{"compound": "HfMo3Se2Te6", "space_group": "P3m1, trigonal", "system": "uniaxial [0001] strain of -2.4%", "method": "r2SCAN+rVV10", "electronic DOS in a window of about ±0.4 eV centered on the Fermi energy [states/eV per atom]": 0.199}
{"compound": "Ti4CoCu8Al3", "space_group": "P4/mmm", "method": "DFT-HSE06", "remark": "doubtful: the cells may be in different spin or electronic states, so their differences needn't come from the stated change", "electronic DOS in a window of about ±0.4 eV centered on the Fermi energy [states/eV per atom]": 0.382, "spin polarization near EF [%]": 8.97, "largest local spin magnetic moment μ_spin [μ_B]": 2.083}
{"compound": "Cu9In2Ge", "space_group": "I4/mmm", "system": "I4/mmm order with 56% unlike pairs", "method": "DFT-PBEsol", "remark": "doubtful", "electronic DOS in a window of about ±0.4 eV centered on the Fermi energy [states/eV per atom]": 0.277, "ΔE relative to the P4/mmm configuration [meV/atom]": 3.733}
{"compound": "Ba3La6CoCu2", "space_group": "P-31m, trigonal", "system": "P-31m ordered phase, 33% dissimilar pairs", "method": "HSEsol", "electronic DOS in a window of about ±0.4 eV centered on the Fermi energy [states/eV per atom]": 1.265}